tantalum disilicide (TaSi2) (space group No. 180), C40-type structure, tensile axis [2-1-10], uniaxial stress state by RPBE (remark: the same calculation in r2SCAN missed its lab check) -> ideal tensile strength (first peak of the true stress) 26.6 GPa
breaking of the In-O bond in a cluster model of In2O3, InCl2(H2O)-OIn(OH)2(H2O), by HF with H3O⁺ participation in the aqueous phase, +3 explicit H2O, 1 M etchant in already associated form, alternative to the lowest route found, entering ligand binds the metal first by r2SCAN-D4/SMD//B3LYP-D4 (remark: this method missed its lab check; rough, as a constrained structure stands in for a saddle; a structure keeps a stray imaginary mode; the metal has fewer neighbors than in many solids, so may react far more easily than its film; the metal may hold too few waters; ωB97M-V's barriers on metals are below measured ones; forms with a further bridge, which can be much lower, were left out) -> Gibbs energy barrier at 25 °C (largest rise from the reactants or any minimum reached first) 51.0 kJ/mol
amorphous In-Zn oxide (In:Zn = 2:1), In atom (with a share of the trapped electrons; neighbours O at 2.11, 2.12, 2.18 and 2.28 Å; nearest metal Zn at 3.07 Å; 2.79 Å from the defect) at interstitial H (charge -1; as a hydroxyl; nearest metals Zn at 2.4 Å, Zn at 2.7 Å, Zn at 2.7 Å, In at 2.8 Å and In at 2.9 Å) by HSE06 on r2SCAN geometries (remark: such values missed their lab check, which had only other elements; a learned potential made the glass; it may ionize in a larger cell; metals trap two of the electrons, and in HSE06 such forms are almost never as stable as charge +1; includes a lasting rearrangement of the glass) -> quadrupole coupling C_Q of ¹¹⁵In 192 MHz, field-gradient asymmetry η 0.57
hydroxylated α-Al2O3(0001), with 15.3 bridging OH per nm², reaction O-AlMe(OiPr)* + O3 → O-AlMe(OCMe2-OOOH)* (oxidant's insertion; following O-H* + AlMe2(OiPr) → O-AlMe(OiPr)* + CH4; the grafted Al is bonded to one O and one OH of the surface), 1.37 nm² cell by rev-vdW-DF2//r2SCAN+rVV10 (remark: not checked against measurements; a barrierless path may exist; a higher saddle may lie on the way; a lower path may exist; a spin crossing wasn't calculated; one determinant describes ozone poorly) -> transition-state energy (relative to the separated reactants) -0.46 eV, reverse barrier 1.78 eV
aluminium arsenide (AlAs) (space group No. 216), recoiling Al atom, E_recoil = 9.95 eV, single run, T = 0 K, N = 144 atoms, CN = 4 (As), PKA direction [0.34 0.92 -1], 49° off the PKA→As bond vector, impact parameter b = 1.0 Å to Al 3.9 Å ahead by r²SCAN (remark: not checked against measurements) -> energy stored in the relaxed damage 5.43 eV
bare anatase TiO2(101), reaction SiCl3* → SiCl2* + Cl* (further dissociation; following Si2Cl6 → SiCl3* + SiCl3*; the grafted Si is bonded to one O of the surface; SiCl3 = trichlorosilyl), 1.16 nm² cell by transition-state theory on rev-vdW-DF2//r2SCAN+rVV10 (remark: not checked against measurements; other bonds change too) -> log10 of the rate constant of crossing the barrier in s⁻¹ (from the start of the path, 100 °C) -8.3, log10 of the rate constant of crossing the barrier in s⁻¹ (from the start of the path, 200 °C) -4.0, log10 of the rate constant of crossing the barrier in s⁻¹ (from the start of the path, 300 °C) -1.2, log10 of the rate constant of crossing the barrier in s⁻¹ (from the start of the path, 400 °C) 0.8
HI* → H* + I* on Al-terminated Al3Ta(110) with 6.5 I/nm² preadsorbed, slab cell with a surface area of 1.4 nm² by harmonic transition-state theory on optB88-vdW//rev-vdW-DF2 (remark: the same calculation in rev-vdW-DF2 missed its lab check on clean surfaces' barriers; the layer has a lower arrangement that the search missed) -> log10 of the forward rate constant in s⁻¹ (200 °C) 4.7, log10 of the forward rate constant in s⁻¹ (300 °C) 6.0, log10 of the forward rate constant in s⁻¹ (400 °C) 7.0, log10 of the reaction probability per collision from the gas (300 °C, if the layer doesn't block it) -6.0
dinickel silicide (Ni2Si) (space group No. 62), B in an interstitial position (B_i), other low-energy B site, coordination shell 6 Ni + 3 Si, distance to nearest ideal Si position 1.30 Å by r²SCAN -> Bader charge of B -0.84 e, Bader volume of B 8.2 Å³
interstitial O in amorphous In-Ga-Zn oxide (In:Ga:Zn = 1:3:6) by HSE06 (remark: a learned potential made the glass; not checked against measurements, and a related check on crystals missed) -> standard deviation over sites of the transition level (0/-2) 0.14 eV
gallium mononitride (GaN), substitutional Rh on the Ga site (Rh_Ga), charge +1, spin 1/2, about C1 symmetry, nucleus: Rh with 4 N at 1.95 to 2.00 Å, part of the defect and with the most spin by DD-PBE0 on HSE06 geometries -> net spin on the atom (in its Voronoi cell) 0.559 electrons
(110)-oriented ZnF2 surface, ligand transfer F* + SiBr4 → Br* + SiFBr3, which hands Br to a top Zn atom (originally bonded to 5 F), 1.65 nm² slab cell by rev-vdW-DF2//r2SCAN+rVV10 (remark: r2SCAN+rVV10 missed its lab check on barriers) -> activation barrier (from the adsorbed state) 0.63 eV, transition-state energy (relative to the separated reactants) -0.08 eV, reverse barrier (from the adsorbed products) 0.98 eV
lone zirconium atom on a free-standing one-layer GaSe membrane with one missing Se atom in the top face, initial adsorption site, atom arriving from below by r2SCAN+rVV10 (remark: this method missed its lab check) -> height above the sheet's mid-plane -3.95 Å
adsorbate-free Cu(100) surface, ordered monolayer of the amine C10H6F17N (R-NH2 → RNH2*, R = 1H,1H,2H,2H-perfluorodecyl), 2.25 molecules/nm², 1 per cell by rev-vdW-DF2 (remark: not checked against measurements) -> reaction energy per molecule (from the uncoated surface and the gas, negative if favourable) -1.49 eV, reaction energy per area (from the uncoated surface and the gas, negative if favourable) -3.3 eV/nm², work function of the uncoated surface 4.81 eV
zinc-blende InP (space group F-43m), vacancy of In next to interstitial H, charge -1, spin 1/2, about Cs symmetry, nucleus: In with 4 P at 2.55 to 2.57 Å, 2.56 Å from the atom with the most spin by HSE06 (remark: the isotropic part lacks core polarization) -> isotropic ¹¹⁵In hyperfine coupling a -102 MHz, axial ¹¹⁵In hyperfine coupling b (A∥ = a + 2b) -1.54 MHz
reaction Pt(acac)2(g) + 16 N2O(g) → Pt(s) + 10 CO2(g) + 7 H2(g) + 16 N2(g), acac: acetylacetonate by ωB97M-V with measured sublimation enthalpies (remark: this method missed its lab check) -> reaction enthalpy at 298 K -48.49 eV
O vacancy near the amorphous Al2O3/amorphous SiO2 interface, 0.5 Å into the amorphous SiO2 from interface 1, total charge 0, reaction: the O vacancy + H2 → 2 H on its cations by r2SCAN + harmonic transition-state theory (remark: one path at one site in one model; only H's modes are counted; no tunnelling; not checked against measurements) -> kinetic isotope effect on the forward rate, hydrogen over deuterium (at 125 °C) 1.8, kinetic isotope effect on the forward rate, hydrogen over deuterium (at 400 °C) 2.0, kinetic isotope effect on the reverse rate, hydrogen over deuterium (at 125 °C) 2.5, kinetic isotope effect on the reverse rate, hydrogen over deuterium (at 400 °C) 1.8
Si-Si bond cleavage in Si(NH2)3-SiH3 by OH⁻ in aqueous solution (Si-rich SiN_x cluster model), 1 M etchant, 3 more waters treated explicitly, associative channel by DLPNO-CCSD(T)/CBS//B3LYP-D4 plus ωB97M-V/SMD solvation (remark: this method missed its lab check) -> Gibbs energy barrier at 25 °C (largest rise from the reactants or any minimum reached first) 62.7 kJ/mol, log10 of the Eyring rate per bond in s⁻¹ (25 °C, 1 mol/L of etchant) 1.8
a-InGaZnO (In:Ga:Zn = 3:1:1), O atom (bonded to 2 In and 2 Zn; to 2 In and 1 Zn without the defect; 2.68 Å from the defect) at an O vacancy (charge +2; the missing O was bonded to 2 In and 2 Zn; nearest metals Zn at 2.1 Å, In at 2.2 Å, In at 2.4 Å, Zn at 3.1 Å and In at 3.8 Å) by LAK on r2SCAN geometries (remark: such values missed their lab check; a learned potential made the glass) -> quadrupole coupling C_Q of ¹⁷O -1.23 MHz
a free-standing (001) film of 6 cation layers cut from monoclinic (P21/c) ZrO2, 2×1 cell, bare, doped with 1 Ti for Zr per 54 Å² cell, dopants in the second cation layer by r2SCAN+rVV10 (remark: not checked against measurements) -> mean effective coordination number of Ti 5.3, mean bond length of Ti 1.947 Å, mean Bader charge of Ti 2.33 e, mean change in the bond vectors far from the dopants 0.02 Å
a-InGaZnO (In:Ga:Zn = 2:1:2), O atom (neighbours Zn at 2.01 Å (which has 4 O), In at 2.07 Å (4 O), In at 2.23 Å (6 O), In at 2.30 Å (6 O); 3.77 Å from the defect) at an O vacancy holding one H (charge -1; as H on metal; the missing O was bonded to 2 In and 1 Ga; nearest metals Ga at 1.6 Å, In at 1.6 Å, In at 2.8 Å, Ga at 3.2 Å and Zn at 3.5 Å) by HSE06 on r2SCAN geometries (remark: such values missed their lab check; a learned potential made the glass; it may ionize in a larger cell; metals trap two of the electrons, and in HSE06 such forms are almost never as stable as charge +1) -> quadrupole coupling C_Q of ¹⁷O 2.19 MHz, field-gradient asymmetry η 0.53
single Ag interstitial in amorphous SiOₓ, x = 1.5, electron chemical potential at midgap by HSE06 on r2SCAN geometries (remark: not checked against measurements; the glass is a bond-switching model; charge or spin leaves the guest in some cells) -> most stable charge state 0.00 e
O vacancy in the interfacial region between an amorphous Al2O3 film and the ZnO(11-20) substrate, at a depth of 5.3 Å in amorphous Al2O3 from interface 2, 3-fold coordinated by Al by r²SCAN (remark: one site in one model; one charge is only metastable; a nearby site is lower; a lower state of another sort isn't counted; not converged with the cell's size; a lower structure may be missing; the same calculation in HSE06 missed its lab check) -> transition level above valence band of ZnO (+2/+1) 3.48 eV, transition level above valence band of ZnO (+2/0) 2.59 eV
an uncharged 180° domain wall in an SnS-type monolayer of PbGeSe2 (Ge and Se above, Pb and Se below), started on a row with an upper metal, two walls per 6 cells by r2SCAN+rVV10 (remark: not checked against measurements; the wall may be at a saddle, and functionals differ widely) -> wall energy (negative if stripes are preferred) 70.46 meV/Å, peak polar displacement between the walls as a share of the uniform layer's 1.14
uncoated RuAl(110) substrate, ordered monolayer of the alkyne C20H38 (R-C≡CH → RCC* + ½ H2, R = octadecyl), 5.32 molecules/nm², 2 per cell by rev-vdW-DF2 (remark: this kind of calculation missed its lab check; r2SCAN+rVV10's magnetism here may be an artefact) -> monolayer thickness (from the uncoated surface's top atom to the molecules', not counting H) 22.9 Å